Relaxed structures from a DFT study of these cases:
- a Ga vacancy with added H near the interface of Al2O3 on GaN(0001)
- a Ga vacancy near the interface of Al2O3 on GaN(0001)

They can include metastable forms and reference structures, such as a clean host or a free molecule. Learned potentials proposed many of the starting structures, and made any amorphous part.

A periodic cell (Al52Ga74H5N75O79, charge +4), relaxed in r2SCAN:
285
Lattice="11.4785 0 0 -0.4415 11.47 0 -0.3313 -0.3754 23.6772" pbc="T T T"
N 8.764 2.456 0.104
N 2.542 4.007 0.101
N 7.885 5.495 0.052
N 0.819 10.089 0.055
N 6.56 0.177 0.245
N 0.357 1.698 0.199
N 10.973 4.79 0.164
N 4.771 6.263 0.18
N 6.989 8.555 0.171
N 3.934 9.365 0.226
N 1.704 7.07 0.278
N 10.069 7.836 0.296
N 9.18 10.901 0.271
Ga 5.182 1.486 0.688
Ga 2.177 2.196 0.716
Ga 7.376 3.736 0.674
Ga 8.32 0.736 0.846
Ga 10.49 3.009 0.781
Ga 4.331 4.472 0.76
Ga 1.248 5.253 0.819
Ga 9.592 6.018 0.82
Ga 6.575 6.753 0.779
Ga 3.506 7.574 0.833
Ga 0.359 8.366 0.849
Ga 5.698 9.837 0.842
Ga 2.568 10.63 0.757
Ga 10.988 11.348 0.791
Ga 8.712 9.096 0.884
N 5.196 1.468 2.682
N 2.121 2.226 2.691
N 10.507 2.994 2.738
N 7.405 3.751 2.683
N 4.318 4.514 2.728
N 6.539 6.81 2.744
N 2.554 10.65 2.725
N 10.962 11.406 2.743
N 8.295 0.72 2.782
N 1.24 5.288 2.762
N 9.621 6.048 2.787
N 3.452 7.587 2.776
N 0.362 8.358 2.802
N 8.737 9.119 2.83
N 5.659 9.883 2.783
Ga 3.442 0.965 3.346
Ga 5.649 3.242 3.335
Ga 6.518 0.214 3.372
Ga 0.362 1.726 3.36
Ga 8.73 2.51 3.372
Ga 2.561 4.001 3.362
Ga 10.955 4.771 3.375
Ga 7.84 5.521 3.354
Ga 4.775 6.296 3.362
Ga 1.691 7.067 3.388
Ga 10.068 7.836 3.4
Ga 6.957 8.593 3.396
Ga 3.879 9.386 3.374
Ga 0.807 10.155 3.39
Ga 9.188 10.926 3.381
N 6.514 0.225 5.339
N 3.421 0.984 5.32
N 0.343 1.738 5.337
N 8.73 2.516 5.348
N 5.639 3.269 5.309
N 2.538 4.029 5.334
N 10.948 4.783 5.345
N 7.836 5.556 5.325
N 4.768 6.333 5.331
N 3.857 9.404 5.344
N 9.178 10.949 5.348
N 1.679 7.079 5.353
N 10.065 7.863 5.429
N 6.945 8.63 5.358
N 0.786 10.177 5.354
Ga 5.18 1.496 5.942
Ga 4.311 4.545 5.923
Ga 9.599 6.022 5.908
Ga 3.447 7.611 5.946
Ga 0.409 8.394 5.922
Ga 8.695 9.187 5.907
Ga 11.379 -0.029 5.985
Ga 8.275 0.735 5.968
Ga 2.102 2.251 5.968
Ga 10.5 3.004 5.97
Ga 7.392 3.779 5.954
Ga 1.224 5.301 5.978
Ga 6.529 6.839 5.959
Ga 5.618 9.919 5.962
Ga 2.547 10.687 5.975
N 5.152 1.513 7.903
N 2.078 2.27 7.947
N 7.395 3.809 7.927
N 4.297 4.578 7.88
N 9.6 6.078 7.924
N 6.547 6.881 7.934
N 3.425 7.632 7.912
N 8.721 9.193 7.923
N 5.607 9.937 7.939
N -0.114 -0.026 7.978
N 8.269 0.722 7.954
N 10.489 3.025 7.952
N 1.192 5.331 7.972
Ga 10.059 7.891 8.048
N 0.386 8.418 7.952
N 2.512 10.696 7.96
Ga 8.711 2.516 8.528
Ga 5.604 3.295 8.493
Ga 2.554 4.053 8.535
Ga 4.762 6.356 8.488
Ga 6.953 8.685 8.525
Ga 3.835 9.416 8.541
Ga 6.471 0.267 8.552
Ga 3.404 1.009 8.58
Ga 0.328 1.754 8.601
Ga 10.898 4.807 8.578
Ga 7.838 5.588 8.564
Ga 1.686 7.111 8.552
Ga 0.768 10.209 8.603
Ga 9.17 10.955 8.607
N 5.569 3.312 10.432
N 4.791 6.384 10.42
N 10.483 8.323 10.406
N 6.408 0.32 10.521
N 8.693 2.529 10.488
N 2.566 4.076 10.503
N 1.766 7.052 10.544
N 6.939 8.759 10.492
N 3.765 9.437 10.516
N 3.351 1.013 10.554
N 0.314 1.743 10.599
N 10.849 4.783 10.581
N 7.825 5.59 10.557
O 0.771 10.371 10.622
N 9.201 10.989 10.611
Ga 7.302 3.753 11.041
H 1.166 7.758 10.962
Ga 10.439 2.953 11.147
Ga 4.34 4.63 11.079
Ga 1.197 5.281 11.061
Ga 6.504 6.917 11.078
Ga 3.523 7.631 11.138
Ga 5.521 10.007 11.07
Ga 8.17 0.809 11.171
Ga 5.07 1.607 11.196
Ga 2.084 2.325 11.177
N 10.399 7.544 11.181
Ga 2.534 10.728 11.224
Ga -0.131 0.041 11.388
Ga 8.386 9.518 11.423
Ga 9.435 5.621 11.557
H 8.186 0.533 12.69
O 6.602 7.361 12.838
O 7.245 3.379 12.86
O 4.717 4.787 12.925
O 0.993 5.118 12.866
O 3.893 7.525 12.933
O 9.091 8.842 12.94
O 5.394 9.987 12.921
O 4.651 1.996 12.985
O 1.751 2.563 12.988
O 10.301 3.034 13.077
O 2.568 10.848 13.164
O 8.978 6.002 13.28
O -0.008 0.017 13.432
O 0.207 7.872 13.57
Al 8.117 7.565 13.74
Al 5.548 3.335 13.774
Al 0.418 3.673 13.81
Al 8.614 2.883 13.919
Al 5.333 8.312 13.867
Al 4 6.059 13.953
Al 4.213 10.784 13.986
Al 0.82 6.372 14.1
Al 1.17 11.132 14.276
Al 2.822 2.479 14.411
Al 10.536 8.891 14.421
O 8.596 1.231 14.67
O 2.443 6.135 14.815
Al 10.174 0.379 14.871
O -0.347 5.168 14.888
O 6.977 8.505 14.885
O 4.124 3.582 15.036
O 4.311 9.376 15.034
O 5.231 0.557 15.102
Al 9.294 5.639 15.092
O 5.107 6.798 15.07
O 6.664 2.883 15.18
O 9.534 7.536 15.209
O 9.403 10.155 15.187
O 2.294 0.948 15.314
O 1.371 3.245 15.302
O 8.963 3.904 15.253
O 0.599 9.831 15.325
Al 6.946 1.081 15.533
O 7.506 5.819 15.752
Al 7.944 9.539 15.974
O 10.86 1.314 16.219
Al 6.489 7.219 16.2
Al 7.454 4.064 16.374
O 7.029 10.939 16.375
Al 1.047 1.979 16.591
Al 2.426 6.477 16.559
Al -0.137 4.985 16.684
Al 4.078 9.123 16.737
Al 4.654 0.858 16.787
Al 4.341 3.949 16.771
O 2.545 8.232 16.791
O 0.748 6.422 16.906
Al 0.977 9.162 16.948
O 9.719 5.732 17.041
O 6.287 1.423 17.246
Al 9.581 7.526 17.228
O 7.936 8.215 17.155
O 3.826 2.333 17.335
O 5.944 4.405 17.42
O 3.252 5.199 17.442
O 5.301 7.972 17.378
O 10.772 8.855 17.422
O 0.015 3.408 17.453
O 4.023 10.729 17.524
Al 9.909 2.285 17.663
O 8.623 3.559 17.741
Al 7.3 0.241 17.982
O 8.866 0.907 18.219
O 1.606 1.374 18.194
O 1.604 9.839 18.498
Al 9.09 5.041 18.707
Al 3.319 2.299 19.081
O 9.767 7.272 19.06
Al 5.095 7.637 19.115
Al 10.314 9.242 19.166
O 6.014 10.796 19.236
Al 1.588 -0.06 19.265
O 2.136 3.668 19.347
Al 5.905 4.591 19.264
O -0.568 10.96 19.305
O 10.612 2.108 19.36
Al 0.33 3.401 19.426
O 10.779 4.917 19.385
Al 2.945 5.3 19.412
O 4.672 5.971 19.445
O 3.789 8.804 19.427
O 8.723 10.073 19.358
O 1.716 6.633 19.454
Al 4.189 10.632 19.453
Al 9.92 0.447 19.597
O 3.48 0.566 19.638
O 4.814 3.237 19.704
O 7.586 5.101 19.68
Al 1.99 8.429 19.694
Al -0.157 6.636 19.826
Al 7.165 9.639 19.885
O 6.533 8.057 19.951
O 0.184 8.482 20.119
O 1.63 -0.302 21.157
O 9.306 0.621 21.314
O 6.763 2.088 21.32
O 0.533 3.568 21.326
O 3.059 5.11 21.321
O 4.05 10.6 21.368
O 3.396 2.269 21.541
O 5.839 4.763 21.514
O 2.094 8.637 21.507
Al 5.264 2.921 21.583
O 9.007 3.84 21.578
O 10.804 6.274 21.552
O 7.272 9.734 21.647
Al 3.206 0.436 21.712
Al 7.64 5.109 21.671
O 8.048 6.892 21.727
O 10.056 9.25 21.734
O 4.86 7.625 21.753
Al 0.513 9.569 21.786
Al 8.374 2.12 21.892
Al 2.239 3.625 21.898
Al 6.663 8.048 21.912
Al 10.636 4.497 21.973
Al 4.499 5.879 21.995
Al 9.658 7.507 22.137
Al 3.71 8.986 22.06
Al 8.793 10.48 22.12
H 6.256 -0.234 22.901
H 0.012 1.312 22.854
H 1.372 6.726 22.934
N 5.278 2.864 23.649
N 3.117 0.513 23.672

A periodic cell (Al52Ga74H5N75O79, charge +2, net moment 2 μB), relaxed in r2SCAN:
285
Lattice="11.4785 0 0 -0.4415 11.47 0 -0.3313 -0.3754 23.6772" pbc="T T T"
N 7.886 5.492 0.043
N 0.821 10.091 0.047
N 8.766 2.453 0.102
N 2.542 4.005 0.103
N 10.976 4.788 0.149
N 6.561 0.175 0.243
N 0.359 1.696 0.198
N 4.773 6.261 0.176
N 6.99 8.553 0.163
N 3.936 9.363 0.225
N 1.707 7.067 0.268
N 10.071 7.835 0.281
N 9.181 10.902 0.26
Ga 5.182 1.484 0.695
Ga 2.178 2.194 0.722
Ga 7.379 3.737 0.679
Ga 8.322 0.733 0.848
Ga 10.493 3.011 0.782
Ga 4.332 4.471 0.764
Ga 1.246 5.253 0.821
Ga 9.596 6.016 0.812
Ga 6.578 6.751 0.782
Ga 3.506 7.572 0.836
Ga 0.361 8.365 0.842
Ga 5.7 9.833 0.846
Ga 2.568 10.627 0.763
Ga 10.988 11.345 0.793
Ga 8.715 9.094 0.877
N 5.195 1.468 2.683
N 2.122 2.226 2.692
N 10.507 2.997 2.734
N 7.405 3.754 2.68
N 4.318 4.515 2.726
N 6.541 6.811 2.741
N 2.551 10.649 2.727
N 10.963 11.404 2.74
N 8.295 0.72 2.778
N 1.238 5.292 2.76
N 9.62 6.047 2.765
N 3.45 7.587 2.775
N 0.363 8.36 2.782
N 8.735 9.121 2.81
N 5.66 9.883 2.781
Ga 5.65 3.244 3.344
Ga 6.519 0.213 3.379
Ga 3.441 0.963 3.357
Ga 0.36 1.725 3.366
Ga 8.73 2.51 3.376
Ga 2.558 4.004 3.369
Ga 10.948 4.778 3.387
Ga 7.848 5.526 3.366
Ga 4.775 6.299 3.37
Ga 1.683 7.074 3.401
Ga 10.067 7.837 3.398
Ga 6.965 8.595 3.406
Ga 3.878 9.386 3.383
Ga 0.803 10.147 3.405
Ga 9.187 10.92 3.392
N 6.512 0.227 5.337
N 3.42 0.982 5.325
N 0.341 1.74 5.332
N 8.726 2.516 5.34
N 5.64 3.271 5.309
N 2.538 4.032 5.331
N 10.938 4.795 5.344
N 7.846 5.564 5.325
N 4.763 6.337 5.329
N 3.858 9.408 5.343
N 9.177 10.945 5.345
N 1.664 7.091 5.356
N 10.06 7.866 5.366
N 6.953 8.635 5.356
N 0.78 10.167 5.359
Ga 4.312 4.548 5.932
Ga 8.722 9.166 5.947
Ga 11.376 -0.032 5.993
Ga 8.276 0.732 5.976
Ga 5.181 1.498 5.956
Ga 2.099 2.253 5.976
Ga 10.495 3.012 5.972
Ga 7.398 3.79 5.962
Ga 1.217 5.308 5.983
Ga 9.608 6.068 5.955
Ga 6.532 6.844 5.965
Ga 3.436 7.615 5.954
Ga 0.358 8.384 5.976
Ga 5.623 9.919 5.972
Ga 2.538 10.681 5.99
N 8.258 0.735 7.949
N 5.152 1.519 7.912
N 2.078 2.273 7.947
N 10.486 3.019 7.937
N 7.393 3.816 7.923
N 4.3 4.58 7.882
N 9.608 6.098 7.925
N 6.544 6.883 7.926
N 3.42 7.639 7.908
N 8.718 9.206 7.9
N 5.6 9.947 7.937
N -0.112 -0.024 7.973
N 1.192 5.331 7.959
N 0.359 8.413 7.96
N 2.506 10.697 7.969
Ga 10.036 7.91 8.417
Ga 8.707 2.524 8.54
Ga 5.611 3.302 8.513
Ga 2.551 4.062 8.538
Ga 4.76 6.367 8.491
Ga 6.96 8.694 8.525
Ga 6.47 0.271 8.575
Ga 3.402 1.011 8.588
Ga 0.323 1.753 8.602
Ga 10.89 4.807 8.58
Ga 7.853 5.598 8.574
Ga 1.67 7.121 8.553
Ga 3.836 9.42 8.557
Ga 0.754 10.189 8.62
Ga 9.162 10.963 8.606
N 9.964 8.181 10.332
N 4.78 6.399 10.418
N 6.405 0.327 10.547
N 8.682 2.532 10.486
N 5.583 3.323 10.452
N 2.57 4.085 10.5
N 1.764 7.058 10.525
N 6.949 8.766 10.477
N 3.787 9.448 10.528
N 3.358 1.026 10.56
N 0.318 1.737 10.592
N 10.867 4.717 10.553
N 7.835 5.595 10.555
O 0.781 10.38 10.616
N 9.179 11.035 10.606
H 1.055 7.69 10.905
Ga 1.174 5.294 11.033
Ga 6.515 6.931 11.041
Ga 10.43 2.95 11.134
Ga 7.332 3.786 11.057
Ga 4.341 4.645 11.073
Ga 3.5 7.644 11.141
Ga 5.578 9.993 11.086
Ga 8.186 0.792 11.184
Ga 5.07 1.622 11.214
Ga 2.075 2.337 11.158
N 10.527 7.4 11.157
Ga 8.652 9.312 11.205
Ga 2.541 10.732 11.217
Ga -0.14 0.032 11.358
Ga 9.522 5.79 11.481
H 8.189 0.686 12.716
O 6.559 7.357 12.817
O 7.242 3.381 12.88
O 4.716 4.803 12.921
O 0.991 5.156 12.854
O 3.857 7.516 12.945
O 5.379 9.973 12.932
O 4.597 2.05 13.013
O 1.75 2.595 12.971
O 9.083 8.866 12.969
O 10.32 3.018 13.079
O 2.574 10.872 13.162
O 8.934 5.999 13.266
O 0 0.035 13.442
Al 8.087 7.569 13.677
O 0.288 7.954 13.745
Al 5.56 3.367 13.775
Al 0.425 3.694 13.783
Al 8.646 2.873 13.892
Al 5.314 8.3 13.853
Al 3.98 6.05 13.963
Al 4.202 10.764 13.986
Al 0.824 6.395 14.1
Al 10.429 8.872 14.336
Al 1.188 11.181 14.281
Al 2.865 2.518 14.357
O 8.616 1.243 14.712
O 2.43 6.122 14.844
Al 10.201 0.371 14.866
O -0.361 5.192 14.874
O 6.966 8.487 14.878
O 4.126 3.645 15.038
Al 9.265 5.645 15.048
O 4.29 9.359 15.038
O 5.244 0.542 15.087
O 5.096 6.79 15.073
O 6.634 2.878 15.204
O 8.956 3.903 15.238
O 9.506 7.527 15.219
O 9.416 10.154 15.21
O 2.346 1.014 15.297
O 1.371 3.276 15.286
O 0.672 9.989 15.423
Al 6.952 1.079 15.526
O 7.489 5.8 15.775
Al 7.944 9.522 15.954
O 10.886 1.311 16.218
Al 6.485 7.212 16.186
Al 7.459 4.05 16.369
O 7.024 10.92 16.363
Al 1.078 1.986 16.558
Al 2.403 6.455 16.584
Al -0.157 4.957 16.651
Al 4.06 9.104 16.734
Al 4.648 0.851 16.76
Al 4.358 3.958 16.771
O 2.527 8.211 16.826
O 9.709 5.716 17.048
O 0.75 6.343 16.997
Al 0.989 9.212 16.95
O 6.283 1.399 17.245
Al 9.587 7.517 17.205
O 7.937 8.218 17.16
O 3.844 2.338 17.325
O 5.955 4.393 17.44
O 5.298 7.965 17.377
O 10.797 8.833 17.422
O 0.015 3.397 17.453
O 3.273 5.2 17.467
O 4.015 10.722 17.517
Al 9.926 2.258 17.643
O 8.631 3.528 17.733
Al 7.303 0.218 17.964
O 8.871 0.885 18.209
O 1.627 1.376 18.18
O 1.622 9.846 18.523
Al 9.091 5.013 18.691
Al 3.318 2.294 19.057
O 9.775 7.279 19.057
Al 5.099 7.629 19.11
Al 10.323 9.223 19.151
O 6.018 10.78 19.226
Al 1.591 -0.054 19.263
O 2.137 3.66 19.347
Al 5.908 4.582 19.271
O -0.561 10.951 19.294
O 10.621 2.089 19.352
Al 0.329 3.393 19.41
O 10.763 4.899 19.408
Al 2.952 5.291 19.413
O 3.798 8.798 19.434
O 8.734 10.062 19.366
Al 4.187 10.628 19.44
O 4.681 5.967 19.465
O 1.728 6.626 19.485
Al 9.922 0.432 19.588
O 3.487 0.571 19.642
O 4.808 3.232 19.711
O 7.594 5.084 19.681
Al 1.994 8.425 19.694
Al -0.153 6.627 19.808
O 6.537 8.044 19.949
Al 7.172 9.624 19.873
O 0.19 8.479 20.121
O 1.628 -0.293 21.157
O 9.304 0.617 21.307
O 6.761 2.082 21.323
O 0.538 3.554 21.322
O 3.066 5.097 21.326
O 4.053 10.6 21.365
O 5.844 4.756 21.514
O 10.811 6.272 21.544
O 2.099 8.646 21.507
O 3.402 2.264 21.557
Al 5.261 2.916 21.587
O 9.009 3.831 21.578
O 7.273 9.728 21.637
Al 3.209 0.435 21.712
Al 7.645 5.103 21.67
O 8.052 6.888 21.721
O 10.059 9.249 21.732
O 4.862 7.623 21.754
Al 0.515 9.57 21.78
Al 8.374 2.114 21.893
Al 2.241 3.616 21.901
Al 6.666 8.043 21.91
Al 10.641 4.493 21.955
Al 4.504 5.875 21.99
Al 9.665 7.504 22.125
Al 3.715 8.987 22.059
Al 8.794 10.476 22.112
H 6.255 -0.234 22.899
H 0.017 1.311 22.853
H 1.377 6.72 22.924
N 3.119 0.509 23.674
N 5.28 2.863 23.651

A periodic cell (Al52Ga74H5N75O79, charge +3, net moment 1 μB), relaxed in r2SCAN:
285
Lattice="11.4785 0 0 -0.4415 11.47 0 -0.3313 -0.3754 23.6772" pbc="T T T"
N 7.869 5.499 0.039
N 0.803 10.096 0.042
N 8.749 2.461 0.096
N 2.526 4.011 0.095
N 10.959 4.795 0.148
N 6.544 0.182 0.236
N 0.342 1.703 0.191
N 4.756 6.267 0.171
N 6.973 8.559 0.159
N 3.918 9.369 0.217
N 1.69 7.074 0.265
N 10.054 7.841 0.28
N 9.165 10.907 0.256
Ga 5.166 1.491 0.683
Ga 2.161 2.201 0.712
Ga 7.362 3.743 0.669
Ga 8.306 0.741 0.839
Ga 10.476 3.016 0.776
Ga 4.315 4.477 0.755
Ga 1.231 5.258 0.814
Ga 9.578 6.023 0.808
Ga 6.561 6.757 0.773
Ga 3.489 7.578 0.828
Ga 0.345 8.371 0.837
Ga 5.682 9.841 0.836
Ga 2.552 10.634 0.752
Ga 10.972 11.352 0.784
Ga 8.697 9.101 0.872
N 5.181 1.475 2.674
N 2.106 2.233 2.684
N 10.492 3.004 2.73
N 7.39 3.76 2.675
N 4.303 4.52 2.72
N 6.526 6.816 2.736
N 2.538 10.656 2.717
N 10.948 11.412 2.734
N 8.28 0.727 2.772
N 1.223 5.297 2.755
N 9.606 6.054 2.766
N 3.436 7.593 2.768
N 0.349 8.366 2.782
N 8.72 9.127 2.809
N 5.644 9.889 2.773
Ga 3.427 0.971 3.343
Ga 5.635 3.249 3.333
Ga 6.503 0.22 3.366
Ga 0.345 1.733 3.355
Ga 8.715 2.517 3.367
Ga 2.544 4.009 3.359
Ga 10.935 4.783 3.377
Ga 7.831 5.531 3.355
Ga 4.76 6.304 3.359
Ga 1.671 7.077 3.388
Ga 10.053 7.844 3.39
Ga 6.947 8.6 3.393
Ga 3.863 9.392 3.37
Ga 0.79 10.158 3.389
Ga 9.173 10.929 3.378
N 6.499 0.233 5.328
N 3.407 0.99 5.314
N 0.327 1.748 5.327
N 8.714 2.524 5.336
N 5.627 3.278 5.303
N 2.523 4.038 5.326
N 10.925 4.801 5.342
N 7.832 5.569 5.321
N 4.752 6.341 5.323
N 1.657 7.093 5.349
N 6.936 8.638 5.348
N 3.844 9.413 5.335
N 0.77 10.179 5.348
N 9.163 10.953 5.337
N 10.051 7.875 5.378
Ga 5.168 1.504 5.941
Ga 4.297 4.553 5.92
Ga 9.592 6.065 5.934
Ga 3.428 7.62 5.943
Ga 0.367 8.397 5.942
Ga 8.698 9.179 5.918
Ga 11.363 -0.023 5.978
Ga 8.262 0.74 5.961
Ga 2.086 2.259 5.964
Ga 10.483 3.018 5.964
Ga 7.383 3.793 5.952
Ga 1.205 5.312 5.976
Ga 6.517 6.847 5.954
Ga 5.607 9.926 5.957
Ga 2.53 10.691 5.973
N 8.249 0.737 7.939
N 5.141 1.522 7.9
N 2.064 2.277 7.939
N 10.473 3.034 7.938
N 7.383 3.823 7.919
N 4.283 4.583 7.874
N 9.595 6.117 7.931
N 6.532 6.884 7.922
N 3.412 7.641 7.903
N 0.371 8.429 7.949
N 8.701 9.21 7.896
N 5.59 9.948 7.926
N 11.353 -0.017 7.964
N 1.177 5.337 7.963
N 2.5 10.704 7.955
Ga 10.051 7.936 8.258
Ga 8.695 2.526 8.527
Ga 5.595 3.305 8.495
Ga 2.538 4.062 8.529
Ga 4.748 6.364 8.483
Ga 1.669 7.121 8.546
Ga 6.937 8.692 8.512
Ga 3.824 9.424 8.541
Ga 6.458 0.273 8.555
Ga 3.392 1.017 8.576
Ga 0.311 1.762 8.592
Ga 10.876 4.819 8.576
Ga 7.835 5.601 8.568
Ga 0.754 10.213 8.603
Ga 9.151 10.97 8.593
N 9.982 8.191 10.345
N 5.56 3.316 10.434
N 4.773 6.388 10.413
N 6.397 0.321 10.524
N 3.339 1.018 10.548
N 8.671 2.523 10.477
N 2.551 4.08 10.494
N 1.76 7.056 10.527
N 6.923 8.755 10.469
N 3.767 9.446 10.514
N 0.302 1.739 10.587
N 10.835 4.741 10.569
N 7.82 5.589 10.559
O 0.756 10.366 10.61
N 9.179 11.005 10.594
H 1.102 7.73 10.915
Ga 7.302 3.763 11.041
Ga 1.168 5.29 11.036
N 10.496 7.358 10.991
Ga 10.415 2.942 11.135
Ga 4.324 4.635 11.069
Ga 6.495 6.92 11.056
Ga 3.503 7.642 11.13
Ga 5.545 9.998 11.073
Ga 8.171 0.787 11.171
Ga 5.06 1.609 11.194
Ga 2.066 2.33 11.162
Ga 2.521 10.728 11.21
Ga 8.547 9.357 11.264
Ga -0.152 0.034 11.362
Ga 9.46 5.688 11.546
H 8.193 0.629 12.698
O 0.976 5.125 12.848
O 6.574 7.366 12.821
O 7.227 3.382 12.863
O 4.698 4.793 12.918
O 3.868 7.527 12.929
O 9.091 8.852 12.944
O 5.371 9.986 12.919
O 4.618 2.011 12.986
O 1.734 2.57 12.974
O 10.292 3.024 13.073
O 2.551 10.857 13.155
O 8.938 6.002 13.28
O -0.025 0.024 13.425
O 0.214 7.892 13.59
Al 8.097 7.583 13.704
Al 5.534 3.345 13.766
Al 0.405 3.678 13.79
Al 8.61 2.881 13.9
Al 3.978 6.062 13.946
Al 5.314 8.314 13.851
Al 4.191 10.78 13.976
Al 0.804 6.379 14.078
Al 1.153 11.143 14.265
Al 2.817 2.488 14.386
Al 10.484 8.89 14.361
O 8.583 1.242 14.689
O 2.42 6.133 14.812
Al 10.163 0.379 14.857
O -0.367 5.177 14.872
O 6.958 8.502 14.875
O 4.104 3.598 15.029
O 4.287 9.374 15.027
O 5.215 0.554 15.092
Al 9.266 5.646 15.075
O 5.087 6.798 15.063
O 6.63 2.884 15.185
O 8.941 3.908 15.24
O 9.515 7.539 15.209
O 9.39 10.159 15.187
O 2.286 0.963 15.302
O 1.354 3.254 15.288
O 0.591 9.865 15.33
Al 6.928 1.084 15.525
O 7.484 5.815 15.766
Al 7.929 9.538 15.957
O 10.851 1.313 16.211
Al 6.472 7.222 16.186
Al 7.437 4.061 16.365
O 7.006 10.934 16.364
Al 1.038 1.98 16.571
Al 2.402 6.471 16.554
Al -0.158 4.977 16.659
Al 4.054 9.119 16.726
Al 4.634 0.857 16.772
Al 4.329 3.951 16.761
O 2.521 8.228 16.791
O 0.735 6.396 16.933
Al 0.96 9.179 16.931
O 9.703 5.729 17.033
O 7.921 8.223 17.149
O 6.267 1.417 17.241
Al 9.568 7.528 17.204
O 3.813 2.336 17.326
O -0.002 3.407 17.444
O 5.928 4.399 17.421
O 3.243 5.202 17.44
O 5.283 7.973 17.369
O 10.763 8.852 17.418
O 4.002 10.728 17.516
Al 9.896 2.279 17.646
O 8.609 3.553 17.731
Al 7.284 0.234 17.968
O 8.849 0.903 18.208
O 1.594 1.377 18.182
O 1.59 9.845 18.491
Al 9.075 5.041 18.691
O 9.752 7.273 19.047
Al 3.303 2.301 19.067
Al 5.078 7.637 19.104
Al 10.3 9.238 19.152
O 5.998 10.793 19.226
Al 1.571 -0.056 19.254
O 10.598 2.104 19.348
O 2.12 3.669 19.337
Al 5.889 4.591 19.257
O -0.583 10.96 19.295
Al 0.312 3.4 19.41
O 10.757 4.913 19.386
Al 2.93 5.3 19.402
O 4.657 5.972 19.442
O 3.773 8.805 19.421
O 8.709 10.072 19.353
Al 4.171 10.633 19.44
O 1.703 6.633 19.457
Al 9.903 0.446 19.585
O 3.466 0.57 19.631
O 4.795 3.238 19.701
O 7.572 5.099 19.671
Al 1.972 8.432 19.682
Al -0.173 6.636 19.809
O 6.516 8.056 19.942
Al 7.151 9.635 19.872
O 0.168 8.483 20.11
O 1.613 -0.296 21.147
O 9.288 0.625 21.303
O 6.746 2.09 21.314
O 0.519 3.565 21.316
O 3.045 5.109 21.314
O 4.034 10.603 21.359
O 3.38 2.27 21.537
O 5.824 4.765 21.506
O 10.79 6.277 21.54
O 2.078 8.645 21.496
Al 5.247 2.924 21.578
O 8.991 3.841 21.569
O 7.256 9.735 21.634
Al 3.19 0.439 21.704
Al 7.625 5.112 21.662
O 8.033 6.896 21.715
O 4.843 7.627 21.744
O 10.04 9.255 21.723
Al 0.497 9.574 21.775
Al 8.358 2.123 21.885
Al 2.223 3.626 21.892
Al 6.647 8.05 21.904
Al 10.622 4.499 21.957
Al 4.483 5.882 21.986
Al 9.644 7.51 22.123
Al 3.693 8.99 22.051
Al 8.777 10.483 22.108
H -0.002 1.319 22.846
H 6.24 -0.228 22.892
H 1.36 6.726 22.921
N 5.262 2.87 23.642
N 3.102 0.517 23.664
